hcp Ni by r2SCAN meta-GGA → D(E) averaged from about 0.2 eV below to about 0.2 eV above EF 1.603 states/eV per atom, avg. Fermi velocity vF 2.576 10⁵ m/s, spin polarisation of the electronic states near the Fermi level -82.40 %, largest local spin magnetic moment μ_spin 0.718 μB [lab value: Ni (fcc, Fm-3m): ordered moment = 0.6 μB (for Ni, 0 K, neutron diffraction)]
Cu5Ni2 [C2/m], -3% biaxial strain in the (001) plane, other dimensions held by DFT (PBE) → mean nearest-neighbour (NN) spacing 2.465 Å, shortest Ni–neighbor distance in the first coordination shell 2.459 Å, maximum distance from Ni to its first-shell neighbors 2.547 Å
AlTaO4 [C2/m], -1.2% biaxial strain in the (001) plane by DFT (PBEsol) → maximum distance from O to its first-shell neighbors 2.150 Å, (001) out-of-plane strain 0.709 %
ordered Sc0.375In0.125Al0.5N [R-3m] by rev-vdW-DF2 → electron effective mass m* 0.45 m_0
ordered Mg0.25Cd0.75S0.25Se0.75 [R3m], +5.4% shear strain between [1-100] and [11-20] by DFT (PBEsol) → mean nearest-neighbour (NN) spacing 2.566 Å, shortest S–neighbor distance in the first coordination shell 2.527 Å, maximum distance from S to its first-shell neighbors 2.575 Å
ordered InSe0.5S0.5, sheet by PBE+D3(BJ) (remark: doubtful) → ionisation energy 6.29 eV
Rb2V2OF10 [P2/c] by PBE+U → average volume per atom 18.4 Å^3/atom
Be2PbGe2 [P4/nmm], +4.5% uniaxial strain along [100] by DFT (PBEsol) → strain energy 4.738 meV atom⁻¹, axial stress under uniaxial loading (tensile positive) 2.182 GPa